Simulation summary

| Formula | Case | Theory | Remark | Result |
|---|---|---|---|---|
| a free-standing (112) film of 8 cation layers cut from tetragonal (P42/nmc) HfO2 | indexed on a 3.6 × 3.6 × 5.2 Å cell, with 1 HCl taken up on each face per 36 Å² cell | r2SCAN+rVV10 | not checked against measurements; the bare film is only metastable; it may have no barrier to the lower form; only metastable | [E(slab + n HCl) − E(bare slab) − n E(HCl)]/n -2.949 eV |
| a free-standing (011) film of 8 cation layers cut from polar orthorhombic (Pca21) ZrO2 | polar axis c, with 1 × (Cl⁻ added on the positive face and H⁺ added on the negative face) per 38 Å² cell | LDA on r2SCAN+rVV10 geometries | not checked against measurements; the bare film is only metastable | ΔE_rxn per pair of charges added to the faces (clean-slab reference, HCl consumed, exothermic if negative) -3.119 eV |
| slab model of the orthorhombic Pca21 Hf0.5Zr0.5O2 (100) surface (free-standing, 6 cation layers) | polar axis along c, alternating Hf and Zr planes, 3 H2O adsorbed per 26 Å² surface cell on each side | one-shot HSE06 on r2SCAN+rVV10 orbitals and geometries | the same calculation in r2SCAN+rVV10 missed its lab check; the bare film is only metastable | [E(slab + n H2O) − E(bare slab) − n E(H2O)]/n -0.933 eV |
| free-standing rock-salt (Fm-3m) GaN(110) slab with 10 cation layers | 2×2 slab, coverage of 3 H2O per 50 Å² on each face | one-shot HSE06 on r2SCAN+rVV10 orbitals and geometries | the same calculation in r2SCAN+rVV10 missed its lab check; the film's outer layers changed phase; the bare film is only metastable | [E(slab + n H2O) − E(bare slab) − n E(H2O)]/n -3.672 eV |